Simulation summary

ZnSiPSb in I212121, #24 by DD-RSH-CAM → calculated energy band gap 1.00 eV
Zr3CN2 in P-3m1 by mBEEF → calculated energy band gap 0.00 eV
Y2In2GaN5 in R-3m, -0.75% biaxial strain in the (10-10) plane by evGW0@r2SCAN → calculated energy band gap 2.04 eV
Ca3Cd in Pm-3m, #221 by PBEsol+D3(BJ) → calculated energy band gap 0.00 eV
TaWTiC3 in R3, #146 by DFT (r2SCAN) → calculated energy band gap 0.00 eV
IrRhZnSn in F-43m, #216 by r2SCAN-L → calculated energy band gap 0.00 eV
Si5C3 in I-42m by AM05 (remark: doubtful: the gap is so narrow that the bands may be crossed or inverted) → calculated energy band gap 0.12 eV
Ta2NbV3AsP5 in Cm, #8 by DFT (LDA) → calculated energy band gap 0.00 eV
Pb3Sn2SeTe4 in I4mm, #107, under 1.5 GPa pressure by DFT-PBEsol → calculated energy band gap 0.00 eV
Al2Sn4O11 in P-1, #2 by MN15 → calculated energy band gap 5.10 eV
CuHg2AlSe4 in I-4, #82 by hybrid DFT (HSE06) → calculated energy band gap 0.84 eV
Mg6TiO8 in Fm-3m, #225, +1.5% uniaxial deformation along [001], cell otherwise fixed by hybrid DFT (HSE06) → calculated energy band gap 5.52 eV